[r2SCAN+D3(BJ)] Cs3H2F in Immm (remark: doubtful): hole effective mass (harmonic mean over directions) = 1.200 m0
[r2SCAN] In5AlP2As4 in No. 146: hole effective mass (harmonic mean over directions) = 0.164 m0, highest zone-center phonon frequency of the computed cell = 375.0 1/cm
[LDA] SnGe2SiO8 in No. 65: hole effective mass (harmonic mean over directions) = 1.371 m0
[PBEsol] Rb3KNa4S4 in I4mm: hole effective mass (harmonic mean over directions) = 1.336 m0, Hill-averaged shear modulus G_H = 12.85 GPa, modulus of elasticity (Hill average) = 32.82 GPa, highest zone-center phonon frequency of the computed cell = 233.3 1/cm, mixing enthalpy with respect to P4/nmm KNaS and P4/nmm RbNaS = 1.990 meV atom⁻¹, Voigt-Reuss-Hill Poisson ratio ν_VRH = 0.277
[r2SCAN+D3(BJ)-ATM] cadmium indium oxide Cd3In2O6 in No. 160: hole effective mass (harmonic mean over directions) = 0.638 m0
[LDA] Li2PbGeCl6 in R3: hole effective mass (harmonic mean over directions) = 2.847 m0
[N12] beryllium mercury sulfide BeHgS2 in No. 8: hole effective mass (harmonic mean over directions) = 0.465 m0
[AM05] Rb2TiBr4I2 in No. 12 (remark: doubtful): hole effective mass (harmonic mean over directions) = 2.494 m0